DFT results

Within ωB97X-D3(BJ), gaseous WOF4(AsH3)⁻ (doublet, anion of: (arsine)tetrafluorooxotungsten) is found to have a F-W-F bond angle (min.) of 86 deg, a ∠(F–W–F)_max of 149 deg, a smallest angle between W–F and W–O bonds at the same W atom of 105 deg and a widest F–W–O angle of 106 deg.